| Formula | Space group | Case | Theory | Remark | Result |
|---|---|---|---|---|---|
| CaNbP2O8 (11-1) surface | C2/m | a half-occupied layer of CaO2 termination above O, from the bulk band edges | DFT-r2SCAN | - | ionization potential 5.4 eV |
| tin disulfide (SnS2) | Fd-3m | Nb substitutional on Sn, at the allowed chemical potentials that minimize its formation energy | r2SCAN with HSE06 band edges | further charges may be stable | formation energy with Fermi level at valence band top (charge +1) -0.34 eV; formation energy with Fermi level at valence band top (charge 0) 1.01 eV; formation energy with Fermi level at valence band top (charge -1) 2.69 eV; formation energy with Fermi level at valence band top (charge -2) 5.03 eV; formation energy with Fermi level at valence band top (charge -3) 7.59 eV |